DFT results

Within rev-vdW-DF2, adsorbed C$_2$H$_6$ on Rh(111) is found to have a d$_{max}$(C-H) within the adsorbate of 1.11 Å and a carbon–carbon bond length in the adsorbate of 1.52 Å.
Co(CH2CHCH2)(CO)3 adsorbed on Al/Co-terminated CoAl(110) was studied in rev-vdW-DF2, where its d$_{max}$(C-H) within the adsorbate equals 1.17 Å and its d$_{max}$(C-O) within the adsorbate equals 1.16 Å.